## low-density non-crystalline InGaZnO<sub>4</sub> (mass density 4.75 g/cm³), O atom (bonded to 1 In, 1 Ga and 1 Zn; 3.93 Å from the defect) at interstitial H (charge +1; as a hydroxyl; nearest metals Ga at 2.2 Å, Zn at 2.3 Å, Zn at 2.4 Å, In at 3.1 Å and Ga at 3.1 Å)
r2SCAN meta-GGA results
remark: not checked against measurements; a learned potential made the glass; includes a lasting rearrangement of the glass; without the cell's charged background, about 0.2 eV higher per unit of positive charge; with the core hole its sign may differ
initial-state contribution to the O 1s binding energy shift from the average over O atoms in the defect-free film: -0.04 eV
O 1s binding energy shift in the initial-state approximation, relative to the same atom without the defect: -0.02 eV